When a (10-10)-oriented film of intermetallic NbMo2 (thickness ≈ 12 Å, indexed as {211} in the underlying cubic cell, Ta substituted for the outermost Mo) is calculated with LDA, the calculated bandgap is 0.00 eV.